First-principles data

## tetragonal Zn2Pd2La4BC [No. 139]
PBEsol results
theoretical density: 6.828 g/cm^3
mean distance to the closest neighbouring atom: 2.469 Å
unit-cell parameter a: 7.491 Å
cell parameter along the c axis: 7.991 Å
average of the 2 shortest interatomic distances from the Pd site: 1.998 Å

## monoclinic ordered Hf0.5Zr0.5V5 [No. 12], -0.8% biaxial strain in the (001) plane
r2SCAN+SOC results
average DOS within approximately ±0.4 eV of the Fermi level: 1.564 states/eV per atom

## orthorhombic AlInO3 [No. 31]
DD-PBE0 results
calculated min. direct gap: 4.961 eV

## monoclinic AgRhIrCa2 [No. 8]
r2SCAN results
theoretical density: 7.577 g/cm^3
mean distance to the closest neighbouring atom: 2.710 Å
mean nearest-neighbour (NN) distance of rhodium for a coordination number of 10: 2.916 Å
mean nearest-neighbour (NN) distance of iridium for a coordination number of 10: 2.916 Å